DFT results

Q: What does HSE06 give for the (11-20) surface of ZnHfN2 (P3m1) (6.5 Å film)?
A: The ionization energy is 4.94 eV.

Task: estimate the HSE06+D3(BJ) result for chlorine-site tellurium in rhombohedral YOCl (1 in 8) (remark: doubtful: it includes the strain energy of another functional's geometry).
Answer: substitution energy E_sub 4.10 eV

Q: What does MS-B86bl give for CaLa2Pt2 (100) (P4/mbm) (4.0 Å film)?
A: The average DOS within approximately ±0.2 eV of the Fermi level is 0.964 states/eV per atom.

Q: What does r²SCAN give for gallium-site zinc in Mo4GaSe8 (F-43m) (1 in 4)?
A: The cell parameter a is 10.24 Å, the ⟨dNN⟩ (dopant site, 4-fold coordination) is 2.420 Å and the relative change in volume per atom is -0.092 %.

Task: estimate the PET-OMat-S (machine-learned potential) result for a neutral As-on-P antisite in Hf4Sb2AsP (P-3m1) (32-atom cell, from the pure elements).
Answer: formation energy E_f 0.77 eV

Q: What does LDA give for Zr5S2 (001) (C2/c) (15.9 Å film)?
A: The average DOS within approximately ±0.2 eV of the Fermi level is 0.847 states/eV per atom.

Q: What does r²SCAN give for tellurium-site antimony in Cd3HgSe2Te2 (Cmm2) (1 in 8)?
A: The cell parameter a is 8.939 Å, the lattice parameter b is 8.936 Å, the unit-cell edge length c is 6.407 Å, the ⟨dNN⟩ (dopant site, 4-fold coordination) is 2.747 Å and the relative change in volume per atom is -0.229 %.

Q: What does r2SCAN+rVV10+SOC give for Rh5Cu (110) (P4/mmm) (7.6 Å film)?
A: The average DOS within approximately ±0.2 eV of the Fermi level is 1.680 states/eV per atom.

Task: estimate the r²SCAN result for VMo3 (Fm-3m).
Answer: cell parameter a 6.213 Å

Task: estimate the r2SCAN+rVV10 result for zinc-site iron in ZnMoO4 (P2/c) (1 in 4).
Answer: cell spin magnetic moment 4 μ_B and largest atomic spin magnetic moment 3.570 μ_B

Task: estimate the HSE06 result for La2Zn3MnGe4 (P-4m2).
Answer: average DOS within approximately ±0.4 eV of the Fermi level 0.269 states/eV per atom, spin polarization P close to the Fermi level -41.83 % and largest atomic spin magnetic moment 4.206 μ_B

Task: estimate the rMS-RPBEl result for gold-site cadmium in BaMgAu2Ga (I-4m2) (1 in 10).
Answer: average DOS within approximately ±0.4 eV of the Fermi level 0.539 states/eV per atom

Task: estimate the LDA result for antimony-site phosphorus in Ga4GeSb2Te (I-42m) (1 in 10) (remark: doubtful: it includes the strain energy of another functional's geometry).
Answer: substitution energy E_sub -0.34 eV

Task: estimate the r2SCAN+D3(BJ)-ATM result for vanadium-site scandium in α-V2O5 (1 in 8).
Answer: cell spin magnetic moment 2 μ_B and largest atomic spin magnetic moment 1.492 μ_B

Task: estimate the HSE06 result for a slab model of the (100) surface of BeCN2 (about 9 Å thick (on the ordered crystal's own axes), with Ge for the outermost C).
Answer: computed Eg^dir 1.842 eV

Q: What does HSE06 give for a slab model of the (11-20) surface of Mg2PbS3 (about 8 Å thick (on the ordered crystal's own axes), with Zn for the outermost Pb)?
A: The conduction band minimum below the vacuum level is 4.15 eV.